With LDA, we obtain for Ba2CuO2F [R-3m] a conduction-band effective mass of 0.91 m0.
Calculations on LiIrS2 [P-3m1] with r2SCAN+D3(BJ)-ATM (remark: doubtful) yield a conduction-band effective mass of 0.58 m0.
With GGA-PBEsol, we obtain for Cs2PdSe2 [Immm] (remark: doubtful) a conduction-band effective mass of 0.94 m0.
With HSE, we obtain for Pb2SnSTe2 [P3m1] a conduction-band effective mass of 0.15 m0.
Calculations on Fr2NaScBr2Cl4 [I4/mmm] with GGA-PBEsol (remark: doubtful) yield a conduction-band effective mass of 2.51 m0.
With rMS-RPBEl, we obtain for Cd3In2GaP3Se3 [Cm] a conduction-band effective mass of 0.07 m0.
Calculations on the barium lead sulfide Ba2PbS3 [P-3m1] with LDA yield a conduction-band effective mass of 0.32 m0.
With LDA, we obtain for Zn3AsClI2 [Pm] a conduction-band effective mass of 0.18 m0.
Calculations on the cesium zinc arsenide CsZnAs [P63/mmc] with GGA-PBEsol yield a conduction-band effective mass of 0.05 m0.
Calculations on Zn2HgS3 [I212121] with r²SCAN yield a conduction-band effective mass of 0.13 m0.
With MS1, we obtain for the calcium magnesium phosphide CaMg5P4 [P-3m1] a conduction-band effective mass of 0.43 m0.
With GGA-PBEsol, we obtain for Au3NbSe2STe [Cm] a conduction-band effective mass of 0.23 m0.
Calculations on the potassium actinium lanthanum selenide K2AcLaSe4 [P2/m] with GGA-PBEsol (remark: doubtful) yield a conduction-band effective mass of 0.60 m0.
Calculations on Ga3Al4As7 [I-4m2] with mTASK yield a conduction-band effective mass of 0.17 m0.
Calculations on the calcium zinc oxide CaZnO2 [R-3m] with r2SCAN+D4 yield a conduction-band effective mass of 0.55 m0.
With r²SCAN, we obtain for YPb2NbO6 [C2/m] a conduction-band effective mass of 0.35 m0.
With N12-SX, we obtain for Cs3Na3As2 [R-3m] a conduction-band effective mass of 0.16 m0.
With GGA-PBEsol, we obtain for LiGeNO [R3m] a conduction-band effective mass of 0.28 m0.
Calculations on LaAgF4 [P4/mmm] with LDA yield a conduction-band effective mass of 0.53 m0.
Calculations on Cd2MgSeTe2 [Imm2] with r2SCAN-L yield a conduction-band effective mass of 0.13 m0.
Calculations on the strontium bismuth zirconium oxide SrBi2ZrO6 [R3] with GGA-PBEsol yield a conduction-band effective mass of 0.87 m0.
Calculations on ordered Mg0.2Hg0.8Te [R3m] with HSE (remark: doubtful: the gap is so narrow that the bands may be inverted) yield a conduction-band effective mass of 0.03 m0.
Calculations on ordered Zr0.5Ti0.5PtSi [P-4m2] with LMBJ yield a conduction-band effective mass of 0.55 m0.
Calculations on ordered ZnSn0.5Si0.5N2 [I-4] with r2SCAN+D3(BJ) yield a conduction-band effective mass of 0.21 m0.